DFT results

Compound; Symmetry; Functional; Remark; Average DOS within approximately ±0.4 eV of the Fermi level [states/eV per atom]
Co3Ti3Ge2Si; P3; r2SCAN+rVV10; doubtful: the average over energy may be far from the value at the Fermi level itself, and can even change the other way; 0.659